Calculated properties

When SiH3(NiPr2) adsorbed on bare Ir(111) (coverage 0.98 per nm², intact) is calculated with r2SCAN+rVV10 (remark: at best metastable, as a reacted form is lower in r2SCAN+rVV10), the closest-contact distance between adsorbate H and surface Ir atoms not bonded to each other is 2.44 Å, the largest C-H bond length change upon adsorption is 0.017 Å and the largest Si-H bond length change upon adsorption is -0.012 Å.